Simulation summary

## CoRaTeO6 [C2, #5]
r²SCAN+U results
sizes of spin moments (with spin-orbit coupling, Co): 0.97 μB

## Cs3ReF8 [P63mc]
r2SCAN results
sizes of spin moments (with spin-orbit coupling, Re): 0.95 μB
net spin moment (with spin-orbit coupling): 1.97 μB per formula unit

## Hf4FeGa3 [Pmm2]
r2SCAN results
sizes of spin moments (with spin-orbit coupling, Fe): 1.96 μB

## Bi2CuF11 [P-1]
r2SCAN results
sizes of spin moments (with spin-orbit coupling, Cu): 0.95 μB
net spin moment (with spin-orbit coupling): 1.01 μB per formula unit

## PuNiTlF6 [P-31c, #163]
r²SCAN+U results
sizes of spin moments (with spin-orbit coupling, Ni): 1.74 μB
sizes of spin moments (with spin-orbit coupling, Pu): 4.24 μB

## RuFeHfSc [P4mm, #99]
r2SCAN results
sizes of spin moments (with spin-orbit coupling, Sc): 0.26 μB
sizes of spin moments (with spin-orbit coupling, Hf): 0.23 μB
sizes of spin moments (with spin-orbit coupling, Fe): 2.11 μB

## Au2PdF8 [P2_1/c, #14]
r2SCAN results
sizes of spin moments (with spin-orbit coupling, Pd): 1.37 μB

## CeRbTeS [R3m, #160]
r²SCAN+rVV10 results
sizes of spin moments (with spin-orbit coupling, Ce): 1.00 μB

## Fe2Ca3TlO8 [Pmm2, #25]
r²SCAN+U results
sizes of spin moments (with spin-orbit coupling, Fe): 3.58 μB

## PuAg2K3Br9 [C2/m, #12]
r²SCAN+U results
sizes of spin moments (with spin-orbit coupling, Pu): 4.22 μB
net spin moment (with spin-orbit coupling): 3.89 μB per formula unit

## SnNiLa2O6 [R-3, #148]
r²SCAN+U results
sizes of spin moments (with spin-orbit coupling, Ni): 1.70 μB

## NpY3Tl3Se8 [R-3m, #166]
r²SCAN+rVV10 results
sizes of spin moments (with spin-orbit coupling, Np): 2.90 μB

## Pa2MnS6 [Pnnm, #58]
r²SCAN+rVV10 results
sizes of spin moments (with spin-orbit coupling, Mn): 4.22 μB

## FeMnTe4 [C2/m, #12]
r²SCAN+rVV10 results
sizes of spin moments (with spin-orbit coupling, Mn): 3.65 μB
net spin moment (with spin-orbit coupling): 3.36 μB per formula unit

## Ba5Os3O15Cl [P63cm]
r2SCAN results
sizes of spin moments (with spin-orbit coupling, Os): 0.33 μB
net spin moment (with spin-orbit coupling): 2.91 μB per formula unit

## KMnHfS3 [Cmcm]
r2SCAN results
sizes of spin moments (with spin-orbit coupling, Mn): 3.67 μB
sizes of spin moments (with spin-orbit coupling, Hf): 0.18 μB
net spin moment (with spin-orbit coupling): 4.00 μB per formula unit

## PtCoTi2 [P2/m, #10]
r2SCAN results
sizes of spin moments (with spin-orbit coupling, Ti): 0.35 μB
sizes of spin moments (with spin-orbit coupling, Co): 1.38 μB
net spin moment (with spin-orbit coupling): 0.31 μB per formula unit

## plutonium tetraboride [P4/mbm, #127]
r2SCAN results
sizes of spin moments (with spin-orbit coupling, Pu): 4.25 μB

## TaIn2Br6 [P-1, #2]
r²SCAN+rVV10 results
sizes of spin moments (with spin-orbit coupling, Ta): 0.56 μB

## Tl2NpTe3 [C2/m]
r²SCAN+rVV10 results
sizes of spin moments (with spin-orbit coupling, Np): 3.17 μB

## UPaK2Te4 [P2/m, #10]
r²SCAN+rVV10 results
sizes of spin moments (with spin-orbit coupling, Pa): 1.34 μB
sizes of spin moments (with spin-orbit coupling, U): 2.64 μB

## UAlBa2O6 [Fm-3m, #225]
r²SCAN+U results
sizes of spin moments (with spin-orbit coupling, U): 0.83 μB

## iron(III) tantalate [Pbcn, #60]
r²SCAN+U results
sizes of spin moments (with spin-orbit coupling, Fe): 4.02 μB

## TaGd2CeO7 [Cmcm, #63]
r²SCAN+U results
sizes of spin moments (with spin-orbit coupling, Ce): 0.93 μB
sizes of spin moments (with spin-orbit coupling, Gd): 6.80 μB

## TaScGe [P4/nmm, #129]
r2SCAN results
sizes of spin moments (with spin-orbit coupling, Sc): 0.26 μB
net spin moment (with spin-orbit coupling): 0.59 μB per formula unit

## FeGd2SbO7 [Imma, #74]
r²SCAN+U results
sizes of spin moments (with spin-orbit coupling, Gd): 6.81 μB
sizes of spin moments (with spin-orbit coupling, Fe): 4.02 μB

## CoNiFrF6 [Imma, #74]
r²SCAN+U results
sizes of spin moments (with spin-orbit coupling, Ni): 1.71 μB
sizes of spin moments (with spin-orbit coupling, Co): 3.13 μB
net spin moment (with spin-orbit coupling): 2.00 μB per formula unit

## Yb5Ge4 [Pnma, #62]
r2SCAN results
sizes of spin moments (with spin-orbit coupling, Yb): 0.24 μB
net spin moment (with spin-orbit coupling): 1.29 μB per formula unit

## Cu3Tl4F10 [I4/mmm, #139]
r²SCAN+U results
sizes of spin moments (with spin-orbit coupling, Cu): 0.80 μB

## NpO5S [C2/c, #15]
r²SCAN+U results
sizes of spin moments (with spin-orbit coupling, Np): 2.38 μB

## Ga3PuB4O12 [C2, #5]
r²SCAN+U results
sizes of spin moments (with spin-orbit coupling, Pu): 4.29 μB
net spin moment (with spin-orbit coupling): 4.85 μB per formula unit

## Hf10VSb5 [I422]
r2SCAN results
sizes of spin moments (with spin-orbit coupling, V): 1.25 μB